DFT results

ThB<sub>12</sub> (thorium dodecaboride) in #225; PBEsol; mass per unit volume 5.56 g/cm^3; signed distance to the hull of all other phases (positive above) -2 meV/atom; DOS at E<sub>F</sub> 0.12 per eV per atom
YCr<sub>2</sub>B<sub>6</sub> in #71, no spin; r²SCAN; mass per unit volume 5.23 g/cm^3; cohesive energy 5.91 eV/atom; DOS at E<sub>F</sub> 0.438 per eV per atom
IrPt<sub>2</sub> in #164; r²SCAN; mass per unit volume 21.61 g/cm^3; signed distance to the hull of all other phases (positive above) 62 meV/atom; cohesive energy 6.10 eV/atom; DOS at E<sub>F</sub> 1.46 per eV per atom
K<sub>2</sub>NdBr<sub>5</sub> in #62; r2SCAN+rVV10; mass per unit volume 4.13 g/cm^3; signed distance to the hull of all other phases (positive above) -48 meV/atom
SrCu<sub>2</sub>Ga in #166; PBEsol; mass per unit volume 5.83 g/cm^3; signed distance to the hull of all other phases (positive above) -23 meV/atom; DOS at E<sub>F</sub> 0.47 per eV per atom
Ga<sub>2</sub>Te<sub>3</sub> (gallium sesquitelluride) in #9; r²SCAN; mass per unit volume 5.41 g/cm^3; signed distance to the hull of all other phases (positive above) -3 meV/atom; cohesive energy 2.90 eV/atom [experimental value: Ga2Te3 (F-43m): cohesive energy 3.04 eV per atom (heats of formation); Ga2Te3 (cubic, F-43m): density 5.57 g/cm³ (298 K)]
YZr<sub>4</sub>N<sub>4</sub> in #87; r²SCAN; mass per unit volume 6.71 g/cm^3; signed distance to the hull of all other phases (positive above) 37 meV/atom; cohesive energy 6.85 eV/atom; DOS at E<sub>F</sub> 0.33 per eV per atom
Cu<sub>8</sub>Ga<sub>7</sub>MoO<sub>16</sub> in #1; r2SCANh; mass per unit volume 5.96 g/cm^3; signed distance to the hull of all other phases (positive above) 230 meV/atom
Ba<sub>3</sub>Ca<sub>2</sub>Si<sub>2</sub>N<sub>6</sub> in #15; r²SCAN; mass per unit volume 4.69 g/cm^3; signed distance to the hull of all other phases (positive above) -35 meV/atom; cohesive energy 4.95 eV/atom
YNbSi in #129; r2SCAN+rVV10; mass per unit volume 5.61 g/cm^3; signed distance to the hull of all other phases (positive above) -32 meV/atom; cohesive energy 6.04 eV/atom; DOS at E<sub>F</sub> 0.35 per eV per atom
Ba<sub>2</sub>CuO<sub>2</sub>Br in #166; r²SCAN; mass per unit volume 4.77 g/cm^3; signed distance to the hull of all other phases (positive above) -33 meV/atom; cohesive energy 4.76 eV/atom
BiRuSe in #14; r2SCAN+rVV10; mass per unit volume 10.28 g/cm^3; signed distance to the hull of all other phases (positive above) -43 meV/atom; cohesive energy 4.30 eV/atom